First-principles data

PbVOF5 (space group Pbcm)
functional: r²SCAN
electrons per atom (filled shells, Pb 6s): 1.9
band centre from the valence band top (filled shells, Pb 6s): -4.34 eV
electrons per atom (filled shells, Pb 6p): 0.6
band centre from the valence band top (filled shells, Pb 6p): -3.64 eV
electrons per atom (filled shells, V 3d): 2.7
band centre from the valence band top (filled shells, V 3d): -3.88 eV